First-principles data

Sr2SiF8 (space group C2/m) by TM (remark: doubtful) -> hole mass (harmonic mean over directions) 2.705 m_e
ZrCuSiAs-type CeCuOSe, lattice parameters set to CeCuOTe values by r2SCAN meta-GGA -> largest spin moment on one atom 0.939 μB
AlGaAsSb (space group Cc) by DFT (PBEsol) -> volume 25.6 Å³/atom
NbPdGe (space group I4mm) by DFT (PBEsol) -> bulk modulus 184 GPa